Simulation summary

With optB88-vdW//rev-vdW-DF2, we obtain for the reaction Ru(C2H5)Cp(CO)2* → Ru(C2H5)(CO)2* + (Cp)* on Ru(0001) precovered with 10.1 H per nm² (1.59 nm² of surface per periodic cell) (remark: the same calculation in rev-vdW-DF2 missed its lab check on clean surfaces' barriers; the barrier may be too high, as the path starts above the reactants' lowest state; the search may have missed a lower arrangement of the layer; DFT didn't follow the whole path) an Ea from the adsorbed reactant of 1.39 eV and a transition-state energy relative to the gas-phase reactant of -0.99 eV.

With HSE06 hybrid DFT, we obtain for the point defect Pb_Ga in wurtzite gallium nitride (in the q = -1 charge state) a Pb self-force constant (same in all directions) of 14.6 eV/Å².

Calculations on S_ad on NiSi2(111) (Si termination) (2.0 sulfur atoms per square nanometre, energetically most favourable site) with RPBE on rescaled rev-vdW-DF2 geometries (remark: the same calculation in rev-vdW-DF2 missed its lab check on pure metals) yield an adsorption energy Ead of sulfur with μ_S = E(H2S) − E(H2) (gas-phase molecules, Ead < 0 exothermic) of -0.55 eV.

With optB86b-vdW on r2SCAN geometries, we obtain for the point defect Ga_C in cubic HfC (hafnium carbide) (Fm-3m, cubic) (remark: not checked against measurements) a defect formation energy of dissolved Ga, carbon chemical potential from diamond, Ga from its bulk of 3.84 eV.

Calculations on the Si_Zr-Si_Zr complex in monoclinic zirconia (charge 0, atom: Si with 6 O at 1.76 to 1.88 Å, part of the defect) with PBEsol ΔSCF on r2SCAN geometries (remark: such values missed their lab check; the frozen core may make Si's shifts 10 to 20% too large) yield a ΔEB(Si 2p) relative to Si_Zr (q = 0) of 0.17 eV.

Calculations on ZnSe:Al (F-43m, N_Al = 6.9×10²⁰ cm⁻³, 3.12% of Zn sites) (periodically doped with neutral impurities, r2SCAN cell parameters from before doping, excluding SOC) with LAK on r2SCAN geometries (remark: not checked against measurements) yield an impurity potential seen by electrons 1.38 eV from EC at a crystal momentum transfer of 0.55 Å⁻¹ (rms matrix element × V_cell) of 39 eV Å³.

With r2SCAN meta-GGA, we obtain for S at the Σ9 (114)[1-10] symmetric tilt grain boundary in fcc Ir (interstitial, 0.8 solute atoms per nm²) (remark: a lower structure may exist) a closest S-Ir approach of 2.24 Å, a q_Bader(S solute) of -0.27 e and a normal expansion relative to the clean grain boundary of 0.10 Å.

Calculations on the reaction Si-O + CH3OH → Si-OCH3 + H-O of one molecule with one Si-O bond in amorphous SiO2 with one OH group to six Si (modelled as Si36O75H6) (at one 1.64 Å bond picked as typical, with the attacked Si bonded to 4 O, and the leaving O to 2 Si at an angle of 132° to the bond) with rev-vdW-DF2 on r2SCAN+rVV10 geometries (remark: barely checked against measurements; the glass is a bond-switching model; probably about 0.2 eV too low, to judge by coupled cluster on molecules; leaves out any barrier to the bond's final parting; includes a lasting rearrangement of the glass) yield a relative TS energy ΔETS (w.r.t. the gas-phase reactant and guest-free glass) of 1.70 eV.

Calculations on the gas-phase protolysis MoHCp(CO)3 + HCl → MoHCl(CO)3 + CpH with transition-state theory with Eckart tunneling on ωB97M-V//ωB97X-D3(BJ) (remark: this method missed its lab check on rates) yield a high-pressure-limit log₁₀(reaction efficiency per collision) at 100 °C of -25.6, a high-pressure-limit log₁₀(reaction efficiency per collision) at 200 °C of -21.0, a high-pressure-limit log₁₀(reaction efficiency per collision) at 300 °C of -18.0 and a high-pressure-limit log₁₀(reaction efficiency per collision) at 400 °C of -15.8.

With DFT-LDA, we obtain for a parallel bilayer of CdI2-type ZnCl2 on PtS2 sliding from AbC AbC to AbC BcA stacking (atomic planes listed from the bottom, A/B/C for anions, layers strained to share one in-plane unit cell) (remark: not checked against measurements; the LDA lacks long-range dispersion) an interlayer binding energy (in AbC BcA stacking) of 8.40 meV/Å².

Calculations on the reaction Al(hfac)* → Al* + hfac* on Al/Cu-terminated η2-CuAl(001) (axes b < c < a) (hfac: hexafluoroacetylacetonate) with harmonic transition-state theory on rev-vdW-DF2 (remark: this method missed its lab check on barriers; the barrier may be too low, as DFT didn't follow the whole path) yield a log10(kf/s⁻¹) at 200 °C of -1.8, a log10(kf/s⁻¹) at 300 °C of 0.8, a log10(kf/s⁻¹) at 400 °C of 2.6 and a lg(k_rev/s⁻¹) at 300 °C, site-normalised, unit coverages of 4.1.

With rev-vdW-DF2, we obtain for the reaction Ti(CH3CH(CH2)O)* → Ti* + CH3CH(CH2)O* on Si/Ti-terminated C54-TiSi2(131) (axes a < b < c) a titanium-oxygen distance in the activated complex (bond being broken) of 3.06 Å, a magnitude of the imaginary frequency at the transition state in the rigid-slab approximation of 23 cm-1, a q_Bader(ads) at the TS of -0.21 e and an E_ZPE(TS) − E_ZPE(IS) of 0.02 eV.

With HSE06 hybrid DFT, we obtain for the Zn_Si-Cr_i complex in c-silicon (lowest-energy structure taken separately for each charge) a trap level Et − Ev (0/1−) of 0.89 eV, a pressure dependence of the (0/-1) level above EV, d(ET − EV)/dP of 0 meV/GPa and a d[EC − ε(0/-1)]/dP of -18 meV/GPa.

With HSE06 hybrid DFT, we obtain for the point defect Ni_La in A-lanthanum oxide (charge -2, spin 1/2, about C1 symmetry, nucleus: Ni with 3 O at 1.94 to 2.10 Å and 2 La at 3.00 to 3.02 Å, part of the defect and with the most spin) (remark: not checked against measurements) a ⁶¹Ni quadrupole coupling constant of 49.1 MHz and an asymmetry parameter η of 0.24.

With r2SCAN-D4//ωB97X-D3(BJ), we obtain for the product complex of the gas-phase ligand exchange IrCl3 + SiH2Cl2 → IrHCl2 + SiHCl3 (triplet) (remark: not checked against measurements; strong spin-orbit coupling is left out) an enthalpy at 298 K with respect to the infinitely separated reactants of -119.9 kJ mol⁻¹.

With rev-vdW-DF2//r2SCAN+rVV10, we obtain for the etch step CHF3(g) → CHF2 (on 2 Cu) + F (on 2 Cu) (CHF3 breaking its C-F bond) on Cu (110) surface, no adsorbates (simulation cell with a 1.08 nm² cross-section parallel to the surface) (remark: not checked against measurements) a forward activation barrier starting from the adsorbed reactant of 1.39 eV, an energy of the TS referenced to the separated reactants of 1.27 eV, a reverse barrier of 1.53 eV and an Ea,overall (largest rise from any state to a later one) of 1.39 eV.

Calculations on the overall reaction 5 TiF4(g) + 16 Si2Cl6(g) ⟶ Ti5Si3(s) + 19 SiCl4(g) + 10 SiCl2F2(g) with RPBE//rev-vdW-DF2 (remark: this method missed its lab check, putting depositions too far uphill) yield an E_elec(products) − E_elec(reactants) of -2.53 eV, a Gibbs free energy of reaction at 200 °C and 1 bar partial pressure of each gas of -6.81 eV, a Gibbs free energy of reaction at 300 °C and 1 bar partial pressure of each gas of -7.59 eV and a Gibbs free energy of reaction at 400 °C and 1 bar partial pressure of each gas of -8.35 eV.

Calculations on gaseous GeMe3(SiCl3) (name: trimethyl(trichlorosilyl)germane) with binary-encounter-Bethe (BEB) theory on G0W0 levels//ωB97X-D3(BJ) (remark: not checked against measurements) yield a Maxwellian EII rate coefficient at kT_e = 2 eV of 5.3e-16 m³/s, a Maxwellian EII rate coefficient at kT_e = 3 eV of 4.9e-15 m³/s, a Maxwellian EII rate coefficient at kT_e = 5 eV of 3.5e-14 m³/s and a Maxwellian EII rate coefficient at kT_e = 10 eV of 1.9e-13 m³/s.

Calculations on the reaction Pt(CH3)3(Cp)* → Pt(CH3)3* + (Cp)* on Si-terminated PtSi(011) (axes b < a < c) precovered with 3.8 N(CH3)2 per nm² (1.58 nm² of surface per periodic cell) with RPBE//rev-vdW-DF2 (remark: DFT didn't follow the whole path) yield a transition-state energy relative to the gas-phase reactant of 2.74 eV.

With TASK on r2SCAN geometries, we obtain for CdTe:N (F-43m, N_N = 4.5×10²⁰ cm⁻³, 3.12% of Te sites) (periodically repeated neutral impurity, at the pure host's r2SCAN+rVV10 lattice constants, SOC not included) (remark: the same calculation in HSE06 missed its lab check) a doping-induced increase in optical bandgap of -0.033 eV, a free-hole optical mass m_opt of 0.663 m_e and an intraband plasma frequency of 0.969 eV.

Calculations on interstitial H near the interface of GeO2 on Ge(110) (4.8 Å into the amorphous GeO2 from interface 2, bonded to 1 O at charge +1, bonded to 1 O at charge -1, Fermi level at the VBM of Ge, against H2 molecules) with HISS (remark: one site in one model; the H stays a proton, with its electrons on the stack's own atoms; its depth differs with its charge; not checked against measurements) yield a formation energy for a defect charge of -1 of 2.02 eV.

With r2SCAN meta-GGA, we obtain for an H atom (of a hydroxyl; nearest O at 0.991 and 1.77 Å; its O has Zn at 1.92 Å (which has 4 O), Zn at 1.95 Å (4 O)) at interstitial H (charge +1; as a hydroxyl; nearest metals Zn at 2.5 Å, Zn at 2.5 Å, Zn at 2.6 Å, Zn at 2.8 Å and Zn at 2.9 Å) in amorphous Ga-Zn-O with Ga:Zn = 1:5 (remark: such values missed their lab check, which had only other elements; a learned potential made the glass; includes a lasting rearrangement of the glass) a C_Q (e²qQ/h) of ²H of 0.216 MHz and an electric field gradient asymmetry parameter of 0.06.

Calculations on cleavage fracture along a (100) sheet of H_i defects in cubic TiN (titanium nitride) (Fm-3m, cubic) (areal density of H 2.79 per nm² (1 every 4 planar primitive cells), neutral cell, future cleavage plane between layers 2.12 Å apart with Ti and N outermost on each face, H sheet in the bulk before fracture) with r2SCAN meta-GGA yield a q_Bader(H) of -0.37 e, a d_min(H-Ti) of 1.796 Å and an out-of-plane expansion at the sheet of 0.07 Å.

Calculations on an O atom (bonded to 1 In and 2 Zn; 3.43 Å from the defect) at an O vacancy holding one H (charge +1; as H on metal; the missing O was bonded to 2 In and 1 Ga; nearest metals In at 2.0 Å, Ga at 2.0 Å, In at 2.1 Å, Ga at 3.2 Å and Zn at 3.6 Å) in amorphous In-Ga-Zn oxide (In:Ga:Zn = 2:1:2) with LAK on r2SCAN geometries (remark: such values missed their lab check; a learned potential made the glass; includes a lasting rearrangement of the glass) yield a C_Q(¹⁷O) of -1.37 MHz.